When a Ga atom (bonded to 4 O at 1.82 to 1.86 Å) in low-density a-InGaZnO<sub>4</sub> (ρ = 5.53 g/cm³) (defect-free, quenched sample 2) is calculated with LAK on r2SCAN geometries (remark: such values missed their lab check; a learned potential made the glass; the sign means little, as η is near 1), the quadrupole coupling C_Q of ⁷¹Ga is -12.6 MHz.